According to LDA, monoclinic HfZr₂SeS₅ in Cm, #8 (remark: doubtful: it includes the strain energy of another functional's geometry) has an enthalpy of mixing ΔH_mix from the P3̄1m end members HfZr₂Se₆ and HfZr₂S₆ of 0.665 meV per atom.
At the LDA level, monoclinic HfZr₂Se₅S in Cm, #8 (remark: doubtful: it includes the strain energy of another functional's geometry) shows an enthalpy of mixing ΔH_mix from the P3̄1m end members HfZr₂Se₆ and HfZr₂S₆ of 0.526 meV per atom.